Computed values

[DFT-LDA] (010) monoclinic Bi2Te2Se surface in P21/m, 6.5 Å thin film (remark: doubtful: the cell's symmetry or starting geometry may have kept it from a lower structure): electron affinity = 4.71 eV
[DFT-LDA] Cs2HOCl, slab cut parallel to the (010) plane, roughly 9 angstroms thick, using the ordered phase's crystallographic axes, outermost cesium atoms replaced by thallium: electron affinity = 1.42 eV
[DFT-LDA] monoclinic SnGeSe3 in P21/c, nanosheet, number of layers: 2: electron affinity = 4.38 eV
[r2SCAN meta-GGA] (100) tetragonal Ca2AsH surface in P4/nmm, 6.5 Å thin film: electron affinity = 1.61 eV
[r2SCAN+D3(BJ)] Sr2CuGe2O7 in P-421m, (100) surface, 4.1 Å film: electron affinity = 3.72 eV
[DFT-LDA] (001) cubic CoAsTe surface in P213, 11.8 Å thin film: electron affinity = 4.73 eV
[r2SCAN meta-GGA] HfTiSnS6, neutral S vacancy (site 1 of 2) in a sheet, calculated in a cell of 36 atoms: electron affinity = 5.58 eV
[DFT (PBEsol)] (11-20) hexagonal CdSnS2 surface in P63mc, 9.9 Å thin film: electron affinity = 3.91 eV